{"formula": "Nb2CoNi3", "sg": "P63/mmc, No. 194", "xc": "MVS", "calculated bandgap [eV]": 0.00}
{"formula": "Al5S8", "sg": "F-43m", "case": "(001) surface, 4.9 Å film", "xc": "HSE06 hybrid DFT", "calculated bandgap [eV]": 0.00}
{"formula": "SrRh2Sn2(100) surface", "sg": "I4/mmm, No. 139", "case": "8.8 Å thick layer", "xc": "HISS", "calculated bandgap [eV]": 0.00}
{"formula": "TaMo6", "sg": "R-3m", "xc": "DFT-LDA", "calculated bandgap [eV]": 0.00}
{"formula": "TaIr(100) surface", "sg": "Pmma, No. 51", "case": "13.7 Å thick layer", "xc": "mBEEF", "calculated bandgap [eV]": 0.00}
{"formula": "CaPt2Ga2(100) surface", "sg": "P4/nmm, No. 129", "case": "6.1 Å thick layer", "xc": "HSE06 hybrid DFT", "calculated bandgap [eV]": 0.00}
{"formula": "CdO", "sg": "I4/m, No. 87", "xc": "DFT (PBEsol)", "calculated bandgap [eV]": 0.26, "measured": "CdO (Fm-3m): optical gap 2.5 eV"}
{"formula": "Ba2Au2Sn", "sg": "Immm", "case": "(100) surface, 4.8 Å film", "xc": "HSE06 hybrid DFT", "calculated bandgap [eV]": 0.37}
{"formula": "MgB2F8", "sg": "C2/m, No. 12", "xc": "HSE06+D3", "remark": "doubtful", "calculated bandgap [eV]": 10.69}
{"formula": "LaRhNiSi2(100) surface", "sg": "P4/nmm, No. 129", "case": "8.2 Å thick layer", "xc": "HSE06 hybrid DFT", "calculated bandgap [eV]": 0.00}
{"formula": "CaZn2Al2", "sg": "P4/nmm, No. 129", "xc": "HSE06 hybrid DFT", "calculated bandgap [eV]": 0.00}
{"formula": "Cd2Zn3Se2Te3(010) surface", "sg": "Cm, No. 8", "case": "6.4 Å thick layer", "xc": "N12-SX", "calculated bandgap [eV]": 2.50}